Simulation summary

When a C atom (in CH3In; bonded to 3 H and In) of reacted InMe3 (split into CH3In (on N) and 2 × CH3 (on Si)) on clean β-Si₃N₄(10-10) surface (coverage = 0.76/nm2) is calculated with PBEsol ΔSCF on r2SCAN+rVV10 geometries (remark: not checked against measurements; other products may be lower), the C 1s BE shift relative to C coordinated to 3 H and one In in trimethylindium (TMI) vapor is 1.39 eV.
We ran r2SCAN ΔSCF on r2SCAN+rVV10 geometries on a C atom (bonded to H and 2 C, and to 2 Co of the surface) of intact adsorbed CoCp2 on bare Co(0001) (coverage 1.19 per nm²) (remark: not checked against measurements; partly dissociated, with a bond stretched by over 18%; at best metastable, as a reacted form is lower) and found that its XPS chemical shift of C 1s vs. C bonded to 4 H in CH₄(g) (adsorbate-free surface work function added) is -1.26 eV, its carbon 1s chemical shift (initial-state part, relative to carbon bonded to 4 H in CH₄ vapour, after adding the work function of the surface without adsorbates) is 2.86 eV and its final-state (FS) term of the C 1s CLS (ref. C bound to 4 H in CH₄ gas, adsorbate-free surface WF added) is -4.12 eV.
When a C atom (bonded to 3 H and Zn; one of 2 alike) of intact adsorbed ZnMe2 on Ru(0001), with a quarter layer of O in hcp hollows (2×2) (coverage 0.99 per nm²) is calculated with RPBE ΔSCF on r2SCAN+rVV10 geometries (remark: not checked against measurements; at best metastable, as a reacted form is lower), the ΔBE(C 1s) + Φ(adsorbate-free surface), relative to C coordinated to 3 H and one Zn in gaseous ZnMe2 is -1.67 eV.
When a C atom (bonded to H and 2 C, and to Ir of the surface; one of 5 alike) of intact adsorbed aniline on adsorbate-free Ir (111) facet (coverage = 0.98/nm2) is calculated with r2SCAN ΔSCF on r2SCAN+rVV10 geometries (remark: not checked against measurements), the core-level C 1s binding-energy shift (relative to C bonded to H and 2 C in gaseous aniline, a mean over 5 such atoms, after adding the adsorbate-free surface's work function) is 0.04 eV, the initial-state part of the C 1s shift (relative to C bonded to H and 2 C in gaseous aniline, a mean over 5 such atoms, after adding the adsorbate-free surface's work function) is 2.74 eV and the final-state (screening) part of the C 1s shift (relative to C bonded to H and 2 C in gaseous aniline, a mean over 5 such atoms, after adding the adsorbate-free surface's work function) is -2.70 eV.
When a C atom (in C2H3O2; bonded to 2 O and C) of reacted acetic acid (split into C2H3O2 (on Al) and H (on O)) on bare α-Al₂O₃ (1-102) substrate (coverage = 0.82/nm2) is calculated with r2SCAN ΔSCF on r2SCAN+rVV10 geometries (remark: not checked against measurements; other products may be lower; less sure, as electrons probably drifted into a level that the hole pulls down), the C 1s binding energy shift relative to C bonded to 2 O and C in gas-phase AcOH is -0.70 eV and the final-state contribution to the C 1s core-level shift relative to C bonded to 2 O and C in gas-phase AcOH is -1.61 eV.
We ran HSE06 ΔSCF on r2SCAN+rVV10 geometries on a C atom (in C12H31GaN3; bonded to 3 H and C; C-C 1.51 Å) of reacted Ga(NEt2)3 (turned into C12H31GaN3 (with H from the slab, on O)) on α-cristobalite SiO2(101) with 4.9 single silanols per nm² (coverage 0.61 per nm²) (remark: not checked against measurements; other products may be lower) and found that its core-level C 1s binding-energy shift (relative to C bonded to 3 H and C in gaseous Ga(NEt2)3) is 1.06 eV.
We ran r2SCAN ΔSCF on r2SCAN+rVV10 geometries on a C atom (bonded to F, and to N and 2 Ti of the surface) of intact adsorbed CF on bare TiN (100) substrate (coverage = 0.86/nm2) (remark: not checked against measurements; at best metastable, as a reacted form is lower) and found that its XPS chemical shift of C 1s vs. C bonded to 4 H in CH₄(g) (adsorbate-free surface work function added) is -3.17 eV, its carbon 1s chemical shift (initial-state part, relative to carbon bonded to 4 H in CH₄ vapour, after adding the work function of the surface without adsorbates) is 1.63 eV and its final-state (FS) term of the C 1s CLS (ref. C bound to 4 H in CH₄ gas, adsorbate-free surface WF added) is -4.80 eV.
We ran HSE06 ΔSCF on r2SCAN+rVV10 geometries on a C atom (in C2H2F3O2; bonded to H, 2 O and C) of reacted CF3COOH (turned into C2H2F3O2 (with H from the slab, on Si)) on Si(111), with one H on each top Si atom (coverage 0.87 per nm²) (remark: not checked against measurements; other products may be lower) and found that its C 1s binding energy shift relative to C bonded to 2 O and C in gas-phase CF₃COOH is -3.31 eV.
We ran HSE06 ΔSCF on a C atom (bonded to 1 H at 1.08 Å and 3 Si at 1.89 to 2.13 Å; 3.1 Å from the defect's centre; 0.5 Å into the amorphous SiO2 from the interface at the Si face (0001) of 4H-SiC) at interstitial H (charge -1; 0.6 Å into the amorphous SiO2 from the interface at the Si face (0001) of 4H-SiC) in a stack of SiO₂ on the (0001) and (000-1) surfaces of 4H-SiC (remark: atoms' shifts narrowly missed their lab check; one small model of the interface; atoms move off their sites; includes this model's interface dipole) and found that its C 1s core-level shift (CLS) referenced to the average binding energy inside the 4H-SiC with the defect absent is -1.42 eV.
We ran r2SCAN ΔSCF on r2SCAN+rVV10 geometries on a C atom (bonded to 2 F and C) of intact adsorbed hexafluorobutadiene on bare AlN (10-10) substrate (coverage = 1.08/nm2) (remark: not checked against measurements; at best metastable, as a reacted form is lower; less sure, as electrons probably drifted into a level that the hole pulls down) and found that its C 1s binding energy shift relative to C bonded to 2 F and C in gas-phase C₄F₆ is -1.39 eV and its final-state contribution to the C 1s core-level shift relative to C bonded to 2 F and C in gas-phase C₄F₆ is -1.33 eV.
We ran r2SCAN ΔSCF on r2SCAN+rVV10 geometries on a C atom (in a molecule with no bond to the surface; bonded to O and Mo; one of 6 alike) of intact adsorbed Mo(CO)6 on amorphous HfO₂ surface at a coverage of 6.7 OH per nm² (coverage = 0.84/nm2) (remark: not checked against measurements; one small patch, and a learned potential made the glass; less sure, as electrons probably drifted into a level that the hole pulls down) and found that its C 1s binding energy shift referenced to the C bonded to O and Mo in gas-phase hexacarbonylmolybdenum is -0.84 eV and its final-state (screening) part of the C 1s shift (relative to C bonded to O and Mo in gaseous hexacarbonylmolybdenum) is -0.88 eV.
When a C atom (in C5H7O2; bonded to H and 2 C) of reacted acetylacetone (enol) (split into C5H7O2 (on Y) and H (on O)) on hydroxylated bixbyite Y2O3(111), with 3.1 bridging OH per nm² (coverage 0.52 per nm²) is calculated with PBEsol ΔSCF on r2SCAN+rVV10 geometries (remark: not checked against measurements; other products may be lower), the C 1s BE shift (ref. C bound to H and 2 C in Hacac vapor) is -1.59 eV.
We ran r2SCAN ΔSCF on r2SCAN+rVV10 geometries on a C atom (in C6H12NSi2; bonded to 3 H and Si; C-Si 1.86 Å) of reacted SiMe3(NHSiMe3) (split into C6H12NSi2 (on Ti) and 7 × H (on Ti)) on adsorbate-free Ti (0001) facet (coverage = 0.84/nm2) (remark: not checked against measurements; other products may be lower; the hole is probably overscreened in this small cell; a charge-transfer final state, so the main line may lie higher) and found that its core-level C 1s binding-energy shift (relative to C bonded to 3 H and Si in gaseous SiMe3(NHSiMe3), after adding the adsorbate-free surface's work function) is -0.27 eV and its final-state (screening) part of the C 1s shift (relative to C bonded to 3 H and Si in gaseous SiMe3(NHSiMe3), after adding the adsorbate-free surface's work function) is -1.83 eV.
We ran PBEsol ΔSCF on r2SCAN geometries on O on C's site next to Ti on Si's site in 4H-SiC (P63mc) (4H polytype, charge +2, on the C site with 4 Si at 1.88 to 1.90 Å and the Si site with 4 C at 1.88 to 1.89 Å, atom: C with 3 Si at 1.87 to 1.88 Å and 1 Ti at 1.97 Å, 2.0 Å from the defect) (remark: such values missed their lab check) and found that its ΔE_B(C 1s) relative to the same site in the perfect lattice is 0.45 eV and its C 1s XPS chemical shift vs. the mean of all carbon sites in the defect-free crystal is 0.42 eV.
We ran HSE06 ΔSCF on r2SCAN+rVV10 geometries on a C atom (bonded to H, O and 2 C) of intact adsorbed AlMe2(OiPr) on hydroxylated m-ZrO₂(-111) slab with 4.5 bridge-bonded OH per nm² of surface (coverage = 0.75/nm2) (remark: not checked against measurements; a bond of the surface opens) and found that its C 1s core-level shift (CLS) referenced to the C atom with H, O and 2 C neighbors in gas-phase Al(CH3)2(OiPr) is -0.90 eV.
When a C atom (in C8H20N2Si; bonded to 3 H and C; 4.0 Å above the adsorbate-free surface's top heavy atom; one of 2 alike) of reacted SiH2(NEt2)2 (split into C8H21N2Si (on Mo) and H (on Mo)) on adsorbate-free Mo (110) facet (coverage = 0.65/nm2) is calculated with RPBE ΔSCF on r2SCAN+rVV10 geometries (remark: not checked against measurements; other products may be lower), the core-level C 1s binding-energy shift (relative to C bonded to 3 H and C in gaseous SiH2(NEt2)2, after adding the adsorbate-free surface's work function) is -1.03 eV.
When a C atom (bonded to H and 2 C; one of 3 alike) of intact adsorbed pyridine on clean a-InGaZnO₄ slab (coverage = 0.86/nm2) is calculated with r2SCAN ΔSCF on r2SCAN+rVV10 geometries (remark: not checked against measurements; one small patch, and a learned potential made the glass), the core-level C 1s binding-energy shift relative to C bonded to H and 2 C in gaseous pyridine, a mean over 3 such atoms is 0.65 eV, the initial-state part of the C 1s shift (relative to C bonded to H and 2 C in gaseous pyridine, a mean over 3 such atoms) is 1.68 eV and the final-state (screening) part of the C 1s shift (relative to C bonded to H and 2 C in gaseous pyridine, a mean over 3 such atoms) is -1.03 eV.
We ran PBEsol ΔSCF on r2SCAN+rVV10 geometries on a C atom (in CH3; bonded to 3 H, and to Si of the surface) of reacted Pt(MeCp)Me3 (split into C8H13Pt (on Ge and Si) and CH3 (on Si)) on clean p(2×2)-reconstructed Si₀.₅Ge₀.₅(100) surface with asymmetric dimers (coverage = 0.82/nm2) (remark: not checked against measurements; one random arrangement of the alloy; other products may be lower) and found that its core-level C 1s binding-energy shift (relative to C bonded to 3 H and Pt in gaseous Pt(MeCp)Me3) is -0.62 eV.
We ran PBEsol ΔSCF on r2SCAN+rVV10 geometries on a C atom (bonded to 2 H and 2 C; one of 2 alike) of intact adsorbed BuOH on bare W(110) (coverage 0.88 per nm²) (remark: not checked against measurements) and found that its core-level C 1s binding-energy shift (relative to C bonded to 2 H and 2 C in gaseous BuOH, a mean over 2 such atoms, after adding the adsorbate-free surface's work function) is -0.57 eV.
We ran RPBE ΔSCF on r2SCAN+rVV10 geometries on a C atom (in C4H10AlO; bonded to 3 H and C; one of 2 alike) of the adsorbed product of the step AlMe2(OiPr) → AlMe(OiPr)* + Me* on adsorbate-free Cu (111) facet (coverage = 1.14/nm2) (remark: not checked against measurements; the product may have lower forms) and found that its core-level C 1s binding-energy shift (relative to C bonded to 3 H and C in gaseous AlMe2(OiPr), after adding the adsorbate-free surface's work function) is -0.94 eV.
When a C atom (in C5H2F6O2; bonded to O and 2 C, and to O of the surface) of reacted hexafluoroacetylacetone (enol) (turned into C5H3F6O3 (with OH from the slab, on Ge)) on (2×1)-reconstructed Ge(100) surface with one Ge–OH and one Ge–H per dimer, all Ge–OH on the same side of the row (coverage = 0.78/nm2) is calculated with HSE06 ΔSCF on r2SCAN+rVV10 geometries (remark: not checked against measurements; other products may be lower), the C 1s ΔBE (ref. C in gas-phase hfacH, bonded to O and 2 C, bonds to non-H atoms 1.23, 1.43 and 1.54 Å) is -1.42 eV.
When a C atom (in C2H7OSn; bonded to 3 H and Sn; one of 2 alike) of the adsorbed product of the step O-SnMe3* + H2O → O-SnMe2(OH)* + CH4 (earlier: SnMe4 binds at O-H and loses Me as CH4) on hydroxylated w-ZnO(0001) with a bridging OH coverage of 5.6 nm⁻² (coverage = 0.92/nm2) is calculated with HSE06 ΔSCF on r2SCAN+rVV10 geometries (remark: not checked against measurements; the slab has an unscreened polarization field; the product may have lower forms), the core-level C 1s binding-energy shift (relative to C bonded to 3 H and Sn in gaseous SnMe4) is -1.55 eV.